DFT results

Task: estimate the DD-r2SCAN result for Sc on Hf's site next to W on Hf's site in HfZrO4 (Pc) (an ordered alloy, in its lowest form at each charge) (remark: not checked against measurements).
Answer: relaxation volume (charge -1, Fermi level at the valence band top) -1.5 Å³ and relaxation volume (charge -1, Fermi level at the conduction band bottom) -3.6 Å³

Task: estimate the rev-vdW-DF2 result for cleavage of RuCl2(CO)3* into RuCl(CO)3* and Cl* on CsCl-structured RuSi(110) with Ru/Si termination and 10.3 preadsorbed H per nm² (surface cell area 0.97 nm²).
Answer: Ru-Cl distance in the transition state (breaking bond) 3.05 Å, magnitude of the transition state's imaginary frequency (rigid slab) 99 cm-1, net Bader charge on the adsorbate in the transition state -0.87 e and zero-point correction to the forward barrier 0.00 eV

Q: What does r2SCAN ΔSCF on r2SCAN+rVV10 geometries give for a surface Pt atom (bonded to 9 Pt, and to Ru of the adsorbate; 0.8 Å below the adsorbate-free surface's top heavy atom) beside the adsorbed product of the step RuCp2 → C10H9Ru* + H* (RuCp2 dissociates at a C-H bond of a ring) on 0.25 ML O(fcc)/Pt(111)-(2×2) (surface concentration Γ = 0.94 nm⁻²) (remark: its lab check passed, but had no case like this; the program warned about the relaxation's electronic state; the product may have lower forms)?
A: The core-level Pt 4f7/2 binding energy (from the Fermi level, calibrated to one measured line) is 70.83 eV, the core-level Pt 4f7/2 binding-energy shift (relative to the substrate's own line) is -0.23 eV, the initial-state part of the Pt 4f7/2 shift (relative to the substrate's own line) is -0.30 eV and the final-state (screening) part of the Pt 4f7/2 shift (relative to the substrate's own line) is 0.07 eV.

Q: What does ωB97M-V/SMD//B3LYP-D4 give for the aqueous cleavage of the Si-O bond of Si(OH)3-OC2H5 (a cluster model of deposited SiO2) by water (helped by H3PO4) (3 further explicit waters, etchant at 1 mol/L, associative path) (remark: this method missed its lab check)?
A: The Gibbs energy barrier at 25 °C (largest rise from the reactants or any minimum reached first) is 66.3 kJ/mol, the log10 of the Eyring rate per bond in s⁻¹ (25 °C, 1 mol/L of etchant) is 1.2 and the log10 of the second-order Eyring rate constant per bond in L mol⁻¹ s⁻¹ (25 °C, dilute limit) is 1.2.

Q: What does r2SCAN with HSE06 band edges give for an iodine dopant on a phosphorus site (I_P) in InAlP2 (P-4m2) (using elemental reference phases for the atomic chemical potentials) (remark: not checked against measurements)?
A: The formation energy with Fermi level in mid gap is 1.85 eV and the most stable charge with Fermi level in mid gap is 2 e.

Q: What does PBEsol on r2SCAN geometries give for Cd on Pd's site in Pd2Si (P-62m) (the lowest of the inequivalent sites, rich limits set by the pure elements or spontaneous vacancies, ignoring other compounds) (remark: not checked against measurements)?
A: The solution energy (Pd-rich, Cd from bulk Cd) is 1.07 eV and the solution energy (Si-rich, Cd from bulk Cd) is -0.08 eV.

Q: What does r2SCAN+rVV10 give for an O atom (in C5HF6O2; bonded to C; accepting 2 H bonds from O) of reacted hexafluoroacetylacetone (enol) (split into C5HF6O2 (on Hf) and H (on O)) on hydroxylated m-HfO2(001) slab with 7.6 bridge-bonded OH per nm² of surface (surface concentration Γ = 0.95 nm⁻²) (remark: other products may be lower)?
A: The bond length O-C is 1.24 Å, the shortest hydrogen-bond length from H to its acceptor (accepted from O) is 1.66 Å and the height above the adsorbate-free surface's top heavy atom is 2.1 Å.

Q: What does HSE06 hybrid DFT give for a hafnium dopant on a zirconium site neighboring a carbon dopant on an oxygen site (Hf_Zr–C_O) in baddeleyite (ZrO2) (charge +3, spin 1/2, on the O site with 3 Zr at a mean 2.09 Å, about C1 symmetry, nucleus: C with 2 O at 1.38 to 1.39 Å, 2 Zr at 2.33 to 2.64 Å and 1 Hf at 2.46 Å, part of the defect and with the most spin)?
A: The principal ¹³C hyperfine value (smallest in size) is 31.7 MHz, the principal ¹³C hyperfine value (middle in size) is 34.0 MHz, the principal ¹³C hyperfine value (largest in size) is 203 MHz and the core-polarization part of the isotropic ¹³C hyperfine coupling is -62.8 MHz.

Q: What does LAK on r2SCAN geometries give for a Ga atom (neighbours O at 1.93, 1.97, 1.98 and 2.00 Å; H at 1.62 Å; nearest metal Ga at 2.99 Å; 1.62 Å from the defect) at an O vacancy with one H 3.2 Å away (charge -1; as H on metal; the missing O was bonded to 3 Ga; the metals nearest to the vacant site are Ga at 1.6 Å, In at 1.8 Å, Ga at 2.1 Å, Ga at 3.1 Å and Ga at 3.4 Å) in amorphous In-Ga oxide (In:Ga = 1:5) (remark: such values missed their lab check; a learned potential made the glass; metals trap two of the electrons, and in HSE06 such forms are almost never as stable as charge +1)?
A: The quadrupole coupling C_Q of ⁷¹Ga is -8.6 MHz and the field-gradient asymmetry η is 0.36.

Task: estimate the r2SCAN meta-GGA result for diffusion of interstitial helium in cubic BAs (F-43m) (path: the lowest for long-range travel, charge 0) (remark: not checked against measurements).
Answer: migration barrier at a hydrostatic volume change of -1.5% 1.296 eV, migration barrier at a hydrostatic volume change of +1.5% 1.238 eV, migration barrier at -2% biaxial strain in the (001) plane in the most favourable orientation 1.321 eV, migration barrier at +2% biaxial strain in the (001) plane in the most favourable orientation 1.202 eV, migration barrier at -1% strain under uniaxial stress along [110] in the most favourable orientation 1.247 eV and migration barrier at +1% strain under uniaxial stress along [110] in the most favourable orientation 1.219 eV

Q: What does r2SCAN meta-GGA give for an H atom (of a hydroxyl; nearest O at 0.991 and 1.71 Å; its O has In at 2.18 Å (which has 5 O), In at 2.22 Å (4 O), In at 2.59 Å (6 O)) at an O vacancy holding two H (charge +2; as one H on metal and a hydroxyl; the missing O was bonded to 4 In; nearest metals In at 1.9 Å, In at 2.4 Å, In at 2.5 Å, In at 2.9 Å and Zn at 3.5 Å) in amorphous In-Zn oxide (In:Zn = 2:1) (remark: such values missed their lab check, which had only other elements; a learned potential made the glass)?
A: The quadrupole coupling C_Q of ²H is 0.216 MHz and the field-gradient asymmetry η is 0.09.

Task: estimate the optB86b-vdW on r2SCAN geometries result for vacancy-mediated migration of manganese in RhAl (Pm-3m) (Al-site substitutional–vacancy pair, vacancy also on the Al site) (remark: not checked against measurements; activation energies built on it missed their lab check).
Answer: migration barrier (in all three dimensions) 2.54 eV and top of the highest hop in which the guest moves (above the lowest guest-vacancy pair) 2.54 eV

Q: What does r2SCAN+rVV10 give for one Kr atom in non-crystalline Ta2O5 (at one cell's bottleneck, in a ring of 6 Ta and 6 O atoms, centred 1.66 Å from the nearest atom of the undisturbed glass, closest contact Kr to O 2.50 Å, at the transition state) (remark: a learned potential made the glass; bonds of the glass change; one of the path's saddles is unconfirmed, so the barrier may be too low)?
A: The harmonic wavenumber of the guest with the glass held still (highest mode) is 240 cm-1 and the harmonic wavenumber of the guest with the glass held still (2nd highest mode) is 160 cm-1.

Q: What does LAK on r2SCAN geometries give for bulk InSb (F-43m) in which 1.56% of the antimony sites are occupied by germanium (impurity density 2.3×10²⁰ cm⁻³) (without spin-orbit coupling, r2SCAN+rVV10 cell size and shape kept as before doping, periodically spaced neutral dopants) (remark: not checked against measurements)?
A: The number of free holes per dopant is 1.

Q: What does HSE06 hybrid DFT give for the manganese interstitial (Mn_i) in α-Ga2O3?
A: The distance from the Mn atom to its nearest neighbour, O (charge +4) is 1.87 Å, the distance from the Mn atom to its nearest neighbour, O (charge +3) is 1.90 Å, the distance from the Mn atom to its nearest neighbour, O (charge +2) is 2.07 Å and the distance from the Mn atom to its nearest neighbour, O (charge +1) is 2.05 Å.

Q: What does ωB97M-V//ωB97X-D3(BJ) give for the product-side complex on the gas-phase ligand-exchange pathway from MoH2Cl2 + AlH3 to MoH3Cl + AlH2Cl (spin multiplicity 3) (remark: not checked against measurements)?
A: The enthalpy at 298 K relative to the separated reactants is -173.0 kJ/mol.